DFT-HSE06 predicts that BaY2ZnSe5 [No. 140] (on the lattice of BaLa2ZnSe5) has a calculated smallest direct gap of 1.560 eV.

DFT-PBEsol predicts that InGa3S4Te2 [No. 1] has a bulk modulus of 27 GPa.

DFT-PBEsol predicts that IrSn [No. 62] (on the lattice of IrGe) has a density of states within about 0.4 eV of the Fermi level of 0.499 states/eV per atom and a highest zone-centre vibration of the computed cell of 283.9 cm⁻¹.

BEEF-vdW gives Al7As2Sb5 [No. 160] (remark: doubtful: it includes the strain energy of another functional's geometry) a formation energy of -0.21 eV per atom.

DFT (LDA) gives Zn3CdO4 [No. 221] a volume of 10.3 Å³ per atom.

MS1 gives Hf2CSi [No. 31] a calculated band gap of 0.00 eV.

DFT-HSE06 predicts that NaBeP [No. 129] has a formation energy of -0.52 eV per atom.

PET-OMat-S (machine-learned potential) gives CaLa2Zn [No. 123] (+1.6% biaxial strain in the (100) plane) an energy relative to the unstrained cell of 2.228 meV/atom and a mean in-plane stress, positive in tension of 0.649 GPa.

PET-MAD-S 1.6 (machine-learned potential) gives Zr3Nb5Pd2 [No. 38] a bulk modulus of 117 GPa.

DFT-HSE06 gives HfGe [No. 63] (remark: doubtful) a mean Fermi velocity of 4.828 10⁵ m/s.

DFT-PBEsol predicts that Li6SbAs [P-6m2] (1 + 1 superlattice) has a hole mass (harmonic mean over directions) of 0.408 m_e, a shear modulus (Hill average) of 26.93 GPa, a Young's modulus (Hill average) of 63.34 GPa, a highest zone-centre vibration of the computed cell of 461.5 cm⁻¹, a Poisson's ratio (Hill average) of 0.176 and a longitudinal speed of sound in a polycrystal of 4.926 km/s.

DFT-PBEsol predicts that MgLa2SnO6 [No. 148] has a lowest optical phonon at the zone centre (negative if imaginary) of -51.06 cm⁻¹, a mean electronic relative permittivity of 4.682, a long-wavelength refractive index (mean over directions) of 2.164 and a birefringence (extraordinary less ordinary index) of -0.082.

AM05 gives SrMgAg2Al2 [No. 12] a density of states within about 0.4 eV of the Fermi level of 0.410 states/eV per atom.

HSE06+D3(BJ) predicts that PtNiTe4 [No. 12] has a calculated band gap of 0.00 eV.

DFT-r2SCAN predicts that Sr2YAgSe4 [No. 10] has a formation energy of -1.84 eV per atom.

DFT (LDA) predicts that Ba2CuO3 [No. 71] (-1% uniaxial strain along [001]) has a calculated band gap of 0.00 eV.

PBEsol+D3(BJ) predicts that HgZnSe2 [No. 156] (on the lattice of HgZnS2) has a calculated band gap of 0.00 eV.

PBEsol+SOC gives Sn4SiGe5 [No. 160] (at 2 GPa) a density of states within about 0.2 eV of the Fermi level of 0.115 states/eV per atom.

r2SCAN+SOC predicts that CoPd3Si8 [Cmmm] (on the lattice of CoNi3Si8) has a density of states within about 0.4 eV of the Fermi level of 0.108 states/eV per atom.

DFT-HSE06 gives BaPdGeSi2 [No. 107] a formation energy of -0.55 eV per atom.

MS-B86bl gives BaPdGe3 [No. 107] a volume of 21.7 Å³ per atom.

r2SCAN+D3(BJ) gives ScBr3 [No. 148] a volume of 30.2 Å³ per atom.

HISS gives AlP [No. 136] a calculated smallest direct gap of 2.921 eV. In the lab, AlP (zincblende, F-43m) shows a smallest direct gap of 3.62 eV (300 K, excitonic gap, photoluminescence).

DFT-r2SCAN gives Ca2CuAuN [P4/mmm] (remark: doubtful) a Drude plasma energy (in the basal plane) of 3.461 eV.

LAK predicts that Os2B3 [No. 194] has a volume of 9.7 Å³ per atom.

DFT-HSE06 gives Ga2Al2BP5 [No. 160] (on the lattice of Ga2Al2BAs5) a calculated band gap of 1.34 eV.

DFT-r2SCAN predicts that CdSiN2 [I-42d] (-1.2% biaxial strain in the (001) plane) (remark: without LO-TO splitting) has a highest zone-center phonon of 928 cm⁻¹.

DFT-PBEsol predicts that SrCaPb2TeSe2S [Pm] has a bulk modulus of 48 GPa.

DFT-HSE06 predicts that Sn2PbSi [No. 156] (at 3 GPa) has a lowest optical phonon at the zone centre (negative if imaginary) of 20.22 cm⁻¹.

DFT-HSE06 gives Ag2CuVTe4 [No. 111] a calculated band gap of 1.31 eV.

DFT-r2SCAN gives Hf2GeSiO8 [No. 12] a formation energy of -2.92 eV per atom.

optB88-vdW predicts that ZrSnO4 [Cmmm] (at 2 GPa) has a lowest optical phonon at the zone centre (negative if imaginary) of 105.8 cm⁻¹.